TiTa2Nb2Ru5 (No. 123), at 5 GPa | PBE | volume 15.4 Å³/atom
Mg6SeTe5 (No. 65) | r2SCAN | volume 25.4 Å³/atom
CuIn (No. 156) | PBE+D3(BJ) | volume 18.1 Å³/atom
Mg4TiSiO8 (No. 156) | PBEsol | volume 10.9 Å³/atom